Ir2Ni3Cu3Al8 (No. 99), neutral Cu vacancy defect (v_{Cu}) (next to 8 Al, 5 Cu and 1 Ni), 32-atom cell, from the pure elements
functional: DFT-PBEsol
defect formation energy: 0.60 eV

ordered Hg0.25Zn0.75Se0.75Te0.25 (No. 156), neutral Se vacancy defect (v_{Se}) (site 3 of 3), 32-atom cell, from the pure elements
functional: DFT-r2SCAN
defect formation energy: 4.19 eV

ScAl5N6 (No. 157), neutral Al vacancy defect (v_{Al}) (site 1 of 2), 36-atom cell, from the pure elements
functional: DFT-r2SCAN
defect formation energy: 9.29 eV

Zr3MoRu2Si3 (No. 8), neutral Si vacancy defect (v_{Si}) (next to 1 Mo, 2 Ru and 6 Zr), 27-atom cell, from the pure elements
functional: DFT-r2SCAN
defect formation energy: 4.04 eV

Mg3GaAlN4 (No. 9), neutral Ga-on-Al antisite (Ga_{Al}), 36-atom cell, from the pure elements
functional: r²SCAN+rVV10
remark: doubtful: it includes the strain energy of another functional's geometry
defect formation energy: 2.06 eV

SnGe8Si3 (Cm), neutral Si vacancy (next to 3 Ge and 1 Si), 24-atom cell, from the pure elements
functional: DFT-PBEsol
remark: doubtful: it relaxed to a cell whose proportions differ from the given one's by over 8%
defect formation energy: 1.37 eV

Fe4Pt3Ni5 (No. 38), neutral Pt vacancy defect (v_{Pt}) (next to 6 Fe and 6 Ni), 24-atom cell, from the pure elements
functional: r²SCAN+rVV10
defect formation energy: 3.09 eV

La2Ni3ZnSi4 (No. 115), neutral Si-on-Ni antisite (Si_{Ni}) (4-fold site), 30-atom cell, from the pure elements
functional: BEEF-vdW
remark: doubtful: it includes the strain energy of another functional's geometry
defect formation energy: 0.55 eV

ordered Mg0.75Cd0.25S0.5Se0.5 (No. 35), neutral Se vacancy defect (v_{Se}), 32-atom cell, from the pure elements
functional: DFT-HSE06
defect formation energy: 3.73 eV

Hf2Ta2SSe7 (P3m1), neutral Hf vacancy (site 1 of 2), 36-atom cell, from the pure elements
functional: rVV10
defect formation energy: 6.01 eV

Zr2SnPtSe8 (P3m1), neutral Se vacancy (site 1 of 8), 36-atom cell, from the pure elements
functional: r²SCAN+D3(BJ)-ATM
remark: doubtful: it includes the strain energy of another functional's geometry
defect formation energy: 3.51 eV

AuSbTe2 (No. 65), neutral interstitial Au (Au_{i}), 32-atom cell, from the pure elements
functional: rev-vdW-DF2
defect formation energy: 1.25 eV

Mn2GeI6 (No. 162), neutral Mn vacancy defect (v_{Mn}), 27-atom cell, from the pure elements
functional: DFT (LDA)
remark: not the ground state
defect formation energy: 1.32 eV

La4SSe5 (Immm), neutral Se vacancy (site 1 of 2), 30-atom cell, from the pure elements
functional: DFT-PBEsol
remark: doubtful
defect formation energy: 3.48 eV

PdGa4Al (I4/mcm), neutral Pd-on-Ga antisite, 24-atom cell, from the pure elements
functional: DFT-r2SCAN
defect formation energy: -0.65 eV

Zr5TiN6 (No. 12), neutral Zr vacancy defect (v_{Zr}) (site 2 of 3), 36-atom cell, from the pure elements
functional: DFT-r2SCAN
remark: doubtful
defect formation energy: 2.46 eV

Ga6AlP3As4 (No. 44), neutral As-on-P antisite (As_{P}) (site 3 of 3), 28-atom cell, from the pure elements
functional: DFT-r2SCAN
defect formation energy: 0.12 eV

HfTi7N8 (Cmmm), neutral N interstitial, 32-atom cell, from the pure elements
functional: SOGGA
remark: doubtful: it includes the strain energy of another functional's geometry
defect formation energy: 3.15 eV

IrPd2Te6 (No. 162), neutral Pd vacancy defect (v_{Pd}), 27-atom cell, from the pure elements
functional: DFT-HSE06
remark: doubtful: it includes the strain energy of another functional's geometry
defect formation energy: 1.74 eV

RuAgO4 (No. 15), neutral O vacancy defect (v_{O}) (site 2 of 2), 24-atom cell, from the pure elements
functional: TM
remark: doubtful: it includes the strain energy of another functional's geometry
defect formation energy: 2.09 eV

TaMo3Se7Te (No. 156), neutral Mo vacancy defect (v_{Mo}) (site 1 of 3), 36-atom cell, from the pure elements
functional: DFT (LDA)
remark: doubtful: it includes the strain energy of another functional's geometry
defect formation energy: 3.91 eV

TiNb2WAl12 (No. 35), neutral Ti-on-Al antisite (Ti_{Al}) (next to 8 Al, 2 Ti and 2 W), 48-atom cell, from the pure elements
functional: DFT-r2SCAN
defect formation energy: 0.73 eV

Sc3SeS2 (Immm), neutral Se vacancy, 30-atom cell, from the pure elements
functional: DFT-PBEsol
defect formation energy: 3.31 eV

TiNbWN3 (No. 156), neutral Nb-on-Ti antisite (Nb_{Ti}), 24-atom cell, from the pure elements
functional: PET-OMat-S (machine-learned potential)
defect formation energy: 1.06 eV